Q: What does r²SCAN give for Sn3SeTe2 (Immm)?
A: The calculated band-gap energy is 0.0 eV.

Q: What does r²SCAN give for TaVO$_{5}$ (P-1, no. 2)?
A: The calculated band-gap energy is 2.0 eV.

Task: estimate the PBEsol+D3 result for NaHSe (Cc, no. 9).
Answer: calculated band-gap energy 2.6 eV

Q: What does HSE give for MgSc$_{2}$SnO$_{6}$ (R3, no. 146) (4 GPa)?
A: The calculated band-gap energy is 5.7 eV.

Task: estimate the PBEsol+D3(BJ) result for SrBi$_{2}$Se$_{6}$ (P-31m, no. 162).
Answer: calculated band-gap energy 0.0 eV

Q: What does HSE12s+SOC give for CaLaPd$_{2}$As$_{2}$ (P-3m1, no. 164) (uniaxial strain ∥ [11-20]: +1.2%)?
A: The calculated band-gap energy is 0.0 eV.

Q: What does HISS give for Cd2Sn2As2BiSb (C2) (at 0.5 GPa)?
A: The calculated band-gap energy is 0.2 eV.

Task: estimate the HSE result for Ti$_{2}$SiC (R3m, no. 160).
Answer: calculated band-gap energy 0.0 eV